Relaxed structures from a DFT study of In at the coincidence interface of Mo(110) with N-terminated TiN(111)

They can include metastable forms and reference structures, such as a clean host or a free molecule. Learned potentials proposed many of the starting structures, and made any amorphous part.

A slab (InMo82N52Ti39), relaxed in r2SCAN with the first 40 atoms held:
174
Lattice="7.2762 2.5725 0 -1.819 12.8626 0 0 0 32.88" pbc="T T F"
Ti 1.447 0.794 12.41
Ti 2.827 3.326 12.444
Ti 5.783 3.336 12.438
Ti 1.125 11.125 12.406
Ti 4.052 11.103 12.439
Ti 2.544 13.684 12.387
Ti 5.472 13.695 12.376
Ti -0.108 3.313 12.483
Ti 4.223 5.902 12.506
Ti -0.28 8.522 12.495
Ti 5.615 8.504 12.55
Ti 1.272 5.947 12.568
Ti 2.655 8.497 12.605
N 1.364 2.379 13.618
N 4.292 2.438 13.577
N 1.12 12.862 13.637
N 5.439 15.36 13.578
N 2.763 4.922 13.72
N 5.657 4.893 13.733
N -0.326 10.363 13.742
N 4.077 12.933 13.737
N -0.099 4.889 13.768
N 4.308 7.502 13.803
N 2.532 10.395 13.789
N 5.403 10.395 13.829
N 1.118 7.726 13.937
Mo 1.327 3.854 15.044
Mo 4.039 3.883 15.068
Mo 5.771 6.43 15.09
Mo 2.882 6.502 15.072
Mo 1.113 11.383 15.127
Mo 5.624 13.909 15.115
Mo 2.06 1.147 15.241
Mo 6.667 3.719 15.226
Mo -0.511 8.806 15.199
Mo 3.935 11.397 15.161
Mo 2.918 13.994 15.183
Mo 0.17 6.25 15.302
Mo 4.79 8.903 15.285
Mo 2.164 9.014 15.379
N 1.363 2.516 6.519
N 4.303 2.508 6.507
N 5.698 5.094 6.538
N -0.303 10.194 6.533
N 1.09 12.778 6.503
N 4.033 12.771 6.515
N 5.425 15.36 6.5
N -0.176 5.085 6.577
N 2.761 5.092 6.558
N 1.231 7.635 6.587
N 4.165 7.645 6.587
N 2.636 10.193 6.555
N 5.572 10.198 6.574
Ti -0.105 1.63 7.283
Ti 2.834 1.625 7.273
Ti 1.299 4.21 7.331
Ti 4.235 4.208 7.304
Ti -0.384 11.911 7.28
Ti 2.557 11.912 7.297
Ti 5.499 11.915 7.321
Ti 3.952 14.485 7.273
Ti -0.234 6.781 7.384
Ti 2.702 6.784 7.378
Ti 5.639 6.786 7.36
Ti 1.163 9.346 7.35
Ti 4.104 9.349 7.372
N 1.432 0.797 8.808
N 2.82 3.378 8.849
N 5.766 3.375 8.823
N 1.159 11.055 8.845
N 2.554 13.647 8.806
N 5.497 13.635 8.82
N -0.118 3.372 8.877
N 1.287 5.933 8.917
N 4.218 5.938 8.901
N -0.246 8.485 8.899
N 2.691 8.492 8.92
N 5.625 8.498 8.921
N 4.093 11.053 8.873
Ti 1.372 2.464 9.946
Ti 5.439 15.339 9.949
Ti 4.321 2.474 9.951
Ti 5.706 5.05 9.969
Ti 2.761 5.055 10.002
Ti -0.303 10.201 9.984
Ti 2.642 10.195 10.018
Ti 5.591 10.205 10.05
Ti 1.106 12.768 9.954
Ti 4.034 12.772 9.965
Ti -0.167 5.067 10.06
Ti 1.249 7.634 10.095
Ti 4.177 7.643 10.088
N -0.066 1.633 11.197
N 2.874 1.64 11.174
N 4.272 4.203 11.227
N -0.345 11.934 11.176
N 2.589 11.936 11.207
N 5.525 11.936 11.243
N 3.994 14.505 11.169
N 1.329 4.204 11.272
N -0.211 6.778 11.333
N 2.729 6.773 11.337
N 5.67 6.769 11.3
N 1.194 9.359 11.295
N 4.12 9.353 11.33
Mo 2.981 2.509 17.342
Mo 5.731 2.493 17.338
Mo 0.261 2.515 17.374
Mo 2.1 5.077 17.384
Mo 4.807 5.095 17.377
Mo -0.624 12.756 17.377
Mo 2.094 12.763 17.412
Mo 4.816 12.762 17.424
Mo -0.648 5.053 17.469
Mo 1.175 7.632 17.497
Mo 3.907 7.621 17.477
Mo 0.253 10.211 17.457
Mo 2.999 10.23 17.517
Mo 5.718 10.216 17.486
Mo 2.083 1.213 19.616
Mo 1.195 3.775 19.636
Mo 3.924 3.775 19.624
Mo 6.645 3.779 19.619
Mo 5.735 6.344 19.645
Mo 2.978 14.075 19.64
Mo 0.28 6.345 19.676
Mo 3.009 6.347 19.663
Mo -0.648 8.934 19.683
Mo 2.082 8.931 19.696
Mo 4.815 8.932 19.705
Mo -1.58 11.511 19.654
Mo 1.153 11.514 19.664
Mo 3.892 11.511 19.676
Mo 0.257 2.497 21.85
Mo 2.987 2.502 21.863
Mo 5.717 2.493 21.891
Mo -0.638 5.056 21.878
Mo 2.094 5.063 21.874
Mo 4.818 5.059 21.87
Mo 1.174 7.634 21.892
Mo 3.913 7.634 21.882
Mo 0.26 10.221 21.885
Mo 2.974 10.223 21.916
Mo 5.732 10.208 21.878
Mo -0.646 12.783 21.896
Mo 2.085 12.813 21.868
Mo 4.815 12.788 21.876
Mo 2.04 1.303 24.091
Mo 1.164 3.787 24.098
Mo 3.9 3.78 24.123
Mo 6.614 3.785 24.107
Mo 0.267 6.346 24.133
Mo 2.989 6.345 24.122
Mo 5.713 6.35 24.122
Mo -0.615 8.936 24.129
Mo 2.107 8.899 24.149
Mo 4.827 8.912 24.105
Mo -1.561 11.511 24.142
Mo 4.018 11.489 24.116
Mo 3.006 14.084 24.123
In 1.292 11.639 24.404
Mo 5.769 2.527 26.211
Mo 2.952 2.557 26.199
Mo -0.641 5.043 26.233
Mo 4.822 5.073 26.236
Mo 3.076 10.072 26.249
Mo -0.759 12.798 26.207
Mo 0.278 2.485 26.272
Mo 2.108 5.035 26.264
Mo 1.122 7.591 26.272
Mo 3.865 7.648 26.287
Mo 0.087 10.024 26.334
Mo 5.667 10.156 26.312
Mo 4.859 12.678 26.256
